## Sr4VMoO8 (C2/m)
r2SCAN+U results
stiffness matrix element C46: -2.6 GPa